Computed values

According to DFT-r2SCAN, Cr3Rh4Ga in I4/mmm has a plasma frequency of 3.51 eV, a rms Fermi velocity of 2.48 ×10⁵ m/s, a resistivity times mean free path of 12.5 ×10⁻¹⁶ Ω m², a lowest plasma frequency of 2.70 eV, a highest plasma frequency of 3.85 eV and a resistivity times mean free path along best axis of 10.5 ×10⁻¹⁶ Ω m².